DFT results

According to r2SCAN on r2SCAN+rVV10 geometries, a C atom (in C4H10Al; bonded to 3 H and C; one of 2 alike) of the adsorbed product of the step O-H* + AlEt3 → O-AlEt2* + C2H6 on hydroxylated m-HfO2(-111) with terminal and bridging OH coverages of 2.3 and 2.3 nm⁻² (areal coverage of 0.76 per square nanometer) (remark: the product may have lower forms) has a C Bader charge (ground state) of 0.02 e, a Q_Bader of C (final state, incl. core-hole charge) of -1.06 e, a screening electrons gained by the adsorbate with the core hole (Bader count, which overstates charge transfer) of 0.08 and a highest minus lowest initial-state C 1s core-level shift (CLS) among like atoms of 0.34 eV. According to r²SCAN, an In atom (bonded to 5 O; 3.76 Å from the defect) at an O vacancy (charge +2; the missing O was bonded to 1 In and 2 Ga; nearest metals Ga at 1.9 Å, In at 2.5 Å, Ga at 2.7 Å, In at 3.4 Å and Ga at 3.5 Å) in amorphous indium gallium oxide with an atomic In:Ga ratio of 1:1 (remark: not checked against measurements; a learned potential made the glass; includes a lasting rearrangement of the glass; without the cell's charged background, about 0.2 eV higher per unit of positive charge; with the core hole its sign may differ) has an initial-state In 1s core-level shift (CLS) from the mean In binding energy in the defect-free film of 0.04 eV and a change in the atom's initial-state In 1s binding energy on introducing the defect of -0.29 eV. At the transition-state theory on optB88-vdW//r2SCAN+rVV10 level, the reaction O-H* + Zr(NMe2)4 → O-Zr(NMe2)3* + HNMe2 (Zr(NMe2)4 = tetrakis(dimethylamido)zirconium) at a full inhibitor layer of acetic acid (bound by AcOH + OH* → C2H3O2* + H2O; 3.4 per nm²), less one molecule per cell, on amorphous SiO2 surface bearing 4.1 OH groups per nm² (1.45 nm² surface unit cell, gas-phase pressure of 10 Pa) (remark: not checked against measurements; one patch of a glass that a learned potential made; the slab has a lower form; with estimated vibrations) shows an Arrhenius activation energy for desorption of the gaseous product at 250 °C of 0.84 eV and a log10 of the desorption rate constant of the gaseous product in s⁻¹ at 250 °C of 9.3. At the r²SCAN level, an In atom (bonded to 4 O; 3.67 Å from the defect) at an O vacancy (charge +2; the missing O was bonded to 1 In and 2 Ga; nearest metals Ga at 1.9 Å, Ga at 2.0 Å, In at 2.4 Å, Ga at 3.3 Å and Ga at 3.5 Å) in reduced-density amorphous InGaZnO4 (ρ = 4.75 g cm⁻³) (remark: not checked against measurements; a learned potential made the glass; without the cell's charged background, about 0.2 eV higher per unit of positive charge; with the core hole its sign may differ) shows an initial-state In 1s core-level shift (CLS) from the mean In binding energy in the defect-free film of 0.72 eV and a change in the atom's initial-state In 1s binding energy on introducing the defect of 0.30 eV. According to r2SCAN+rVV10, the reaction SiHCl3(g) → SiHCl2* + Cl* (dissociative adsorption; the two halves go to the two atoms of one dimer) at whichever two nearby dimer atoms give the lowest path (bare Si and bare Si) on clean Si(001)-(2×1) under −1.5% biaxial strain (surface cell area 2.29 nm²) has a zero-point vibrational energy (ZPVE) correction to the barrier height, measured from the adsorbed state of -0.01 eV, a ZPE contribution to the saddle-point energy relative to the separated reactants of 0.00 eV, a zero-point energy correction to the adsorption energy before reaction of 0.01 eV and a ZPE(product) − ZPE(separated reactants) of 0.03 eV. According to r2SCAN+rVV10, a Zr atom (bonded to 4 Cl, and to 4 Al of the surface) of intact adsorbed ZrCl4 on pristine aluminum (111) substrate (areal coverage of 0.91 per square nanometer) has a shortest Zr–Cl bond of 2.39 Å, a distance from Zr to its farthest bonded Cl neighbor of 2.59 Å, a shortest adsorbate–surface Zr–Al distance of 2.89 Å, a longest Zr–Al bond length to the surface of 3.24 Å and a vertical offset Δz from the highest non-H atom of the pre-adsorption surface of 2.5 Å. At the transition-state theory on PBEsol with r2SCAN+rVV10's prefactor level, a single ruthenium adatom on a pseudomorphic palladium monolayer on ruthenium (0001) (remark: not checked against measurements; the added element's arrangement is assumed) shows an adatom hop rate per path along the easy diffusion direction at 25 °C of 7e+09 s⁻¹, an adatom hop rate per path along the easy diffusion direction at 100 °C of 2.2e+10 s⁻¹ and an adatom hop rate per path along the easy diffusion direction at 250 °C of 7.7e+10 s⁻¹. At the HSE06 on r2SCAN geometries level, an In atom (with a share of the trapped electrons; neighbours O at 2.14, 2.24, 2.37, 2.41 and 2.47 Å; nearest metal In at 2.72 Å; 2.52 Å from the defect) at an O vacancy holding one H (charge -1; as H on metal; the missing O was bonded to 2 In and 2 Ga; nearest metals Ga at 1.9 Å, Ga at 2.4 Å, In at 2.5 Å, In at 2.6 Å and In at 2.7 Å) in amorphous In-Ga oxide (In:Ga = 1:2) (remark: such values missed their lab check, which had only other elements; a learned potential made the glass; metals trap two of the electrons, and in HSE06 such forms are almost never as stable as charge +1) shows an indium-115 quadrupolar coupling C_Q of -326 MHz and a ηQ of 0.68. At the HISS level, Ru on the Al site in α-alumina (R-3c) (M_tot = 1 μ_B at q = 0, M_tot = 0 μ_B at q = -1) shows a configuration coordinate displacement ΔQ for the 0/-1 transition of 1.01 amu^½ Å and a largest atomic displacement between the 0 and -1 charge states of 0.07 Å. According to ωB97M-V//ωB97X-D3(BJ), the gas-phase dissociation NbO(NH2) → NbO + NH2 (remark: not checked against measurements) has a dissociation energy at 0 K of 3.67 eV. At the LDA level, wurtzite-type AlN with strontium substituted on 4.17% and zirconium on 4.17% of the cation sites (zero stress, one Al44Sr2Zr2N48 special quasirandom structure (SQS), single-domain) (remark: not checked against measurements) shows an elastic modulus C11 of 345 GPa, an elastic modulus C12 of 142 GPa, an elastic modulus C13 of 119 GPa, an elastic modulus C33 of 317 GPa and an elastic modulus C44 of 101 GPa. At the r²SCAN level, In on the Ga site in gallium phosphide (charge state q = 0) shows an isotropic on-site force constant of In of 10.7 eV/Å². According to LDA, rutile TiO2 with 1 Al for Ti and 1 Ta for Ti in 8 formula units (lowest arrangement found, (101) film clamped to the lattice of RuO2, space group P1, the ideal rutile cell's axes) (remark: the same calculation in PBEsol on the r2SCAN+rVV10 structure missed its lab check; for one orientation of the dopants) has an optical dielectric constant ε_opt (E ∥ a) of 6.76, a high-frequency relative permittivity ε∞ in the b direction of 6.55 and a clamped-ion dielectric constant in the c direction of 7.56. At the r²SCAN level, a Zn atom (bonded to 4 O; 3.72 Å from the defect) at an O vacancy (charge +2; the missing O was bonded to 4 In; nearest metals In at 1.7 Å, In at 2.1 Å, In at 2.3 Å, In at 2.5 Å and Zn at 3.2 Å) in amorphous In-Ga-Zn oxide (In:Ga:Zn = 5:1:6) (remark: such values missed their lab check; a learned potential made the glass; includes a lasting rearrangement of the glass) shows a ⁶⁷Zn C_Q of 23.4 MHz and a ηQ of 0.69. According to PW6B95-D3(BJ)//ωB97X-D3(BJ), the gas-phase reaction NbBr5 + N2H4 → Nb(NH2NH)Br4 + HBr (remark: the same calculation in ωB97M-V missed its lab check on transition metals' reaction enthalpies) has a ΔH of reaction at 298 K of -37.2 kJ/mol. According to r2SCAN on r2SCAN+rVV10 geometries, a Mo atom (in F4Mo; bonded to 4 F, and to 2 O of the surface) of reacted MoF6 (split into F4Mo (on Mo and O) and 2 × F (on Mo)) on Mo(110)-(2×1)-O (θ = 1/2, 3-fold hollow sites) (areal coverage of 0.89 per square nanometer) (remark: other products may be lower) has a Mo Bader charge (ground state) of 2.58 e, a Q_Bader of Mo (final state, incl. core-hole charge) of 2.15 e and a screening electrons gained by the adsorbate with the core hole (Bader count, which overstates charge transfer) of 1.28. According to r²SCAN, Co on the W site in tungsten mononitride (Pm-3m) has a Bader charge on Co of 0.70 e, a magnetic moment on the Co atom of 1.64 μ_B, a relaxation volume ΔV_rel of -3.1 Å³ and a shortest Co-N interatomic distance of 2.05 Å. According to transition-state theory on HSE06-D3(BJ)//r2SCAN+rVV10, MoO2Cl2 adsorbed on a full inhibitor layer of 2,2,6,6-tetramethyl-3,5-heptanedione (enol) (bound by Hthd + NH2* → C11H19O2* + NH3; 1.7 per nm²) on amorphous Si3N4 with 4.3 NH2 and 4.3 NH per nm² (1.16 nm² cell, gas at 10 Pa) (remark: not checked against measurements; one patch of a glass that a learned potential made; the slab has a lower form; with estimated vibrations) has a base-10 logarithm of the equilibrium fractional coverage of the intact adsorbate at 400 °C, without reactions of -9.9. At the PBE0-D3(BJ) level, gaseous CoCp(C2Me2)(CO) (C2Me2: 2-butyne) shows a shortest Co-C bond length (center to ligand) of 1.717 Å, a longest center-to-ligand Co-C distance of 2.102 Å, an intrinsic atomic orbital charge on the central Co of 0.76 e and a Bader charge of the central Co atom of 0.64 e. At the rev-vdW-DF2 level, ZnI2 adsorbed on Cu(111) (remark: an adsorbate has partly split; close to its periodic image, so may depend on the cell's size; some starts fell apart, so it may be short-lived) shows a minimum adsorbate–surface Zn–Cu distance of 2.45 Å, a minimum adsorbate–surface I–Cu distance of 2.70 Å and a maximum Zn-I bond length within the adsorbate of 3.12 Å. At the r2SCAN+rVV10 level, the reaction NH3(g) → NH2* + H* (dissociative adsorption; NH2 goes to the Ga rest atom and H to the Ga adatom) at an adatom and the nearest rest atom (bare Ga and bare Ga) on clean GaN(0001)-2×2 with Ga adatoms (1.05 nm² cell) (remark: not checked against measurements) shows an E_ads of the unreacted molecule (negative = bound) of -1.85 eV and a reaction energy from separated reactants to product of -1.38 eV. At the harmonic transition-state theory on RPBE//rev-vdW-DF2 level, the reaction CH3NH* → CH3N* + H* on Si-terminated ZrSi2(021) (axes c < a < b) shows a lg(k_fwd/s⁻¹) at 200 °C of 0.1, a lg(k_fwd/s⁻¹) at 300 °C of 2.4, a lg(k_fwd/s⁻¹) at 400 °C of 4.0 and a lg(k_rev/s⁻¹) at 300 °C, site-normalised, unit coverages of 1.6. According to r2SCAN-D4//ωB97X-D3(BJ), the gas-phase dissociative electron attachment e⁻ + AsH2(OSiMe3) → AsH2⁻ + OSiMe3 (remark: not checked against measurements) has a thermochemical onset at 0 K of 2.04 eV. At the ωB97M-V//r2SCAN+rVV10 level, the reaction In* + 3 HCl(g) + TMEDA(g) → In vacancy holding 3 H + InCl3(TMEDA)(g) (TMEDA = tetramethylethylenediamine) at a top In atom (originally bonded to 5 O) on bare bixbyite In2O3(111) surface (surface unit cell of 1.78 nm²) (remark: not checked against measurements; the last uptake includes an O atom's return to its site) shows a total reaction energy per atom removed of -3.33 eV.